Calculated properties

## monoclinic Cs3PuCl7 (cesium plutonium chloride) [No. 8]
r²SCAN+rVV10 results
effective density of valence states at 300 K: 7.6e+20 per cm³
distance to the next valence band of its spin: 0.01 eV
distance to the valence top of the other spin: 0.05 eV

## orthorhombic Mg-Pd-Zn compound Mg2PdZn [No. 63]
r²SCAN results
mean Bader basin volume (Mg): 6.6 Å³
mean Bader basin volume (Pd): 34.2 Å³
mean Bader basin volume (Zn): 20.6 Å³

## monoclinic CdAsO2F [No. 11]
r²SCAN results
field gradient Vzz (F): -4.13 ×10²¹ V/m²
field gradient's asymmetry (F): 0.68

## Ti2RuZn [P4/mmm]
r²SCAN results
plasma frequency: 2.86 eV
rms Fermi velocity: 3.79 ×10⁵ m/s
resistivity times mean free path: 23.7 ×10⁻¹⁶ Ω m²
lowest plasma frequency: 2.72 eV
highest plasma frequency: 3.12 eV
resistivity times mean free path along best axis: 19.6 ×10⁻¹⁶ Ω m²